DFT results

Crystal  Space group  Case  Functional  Lattice parameter along the a axis [Å]  Unit-cell parameter b [Å]  Unit cell dimension c [Å]  Average distance from the impurity site to the 4 nearest atoms [Å]  Relative change in volume per atom [%]
GeSi₃O₈  #5  Al_Si defect (site 2 of 2), 1/6 substitution  DFT-PBEsol  7.251  7.244  7.057  1.737  4.611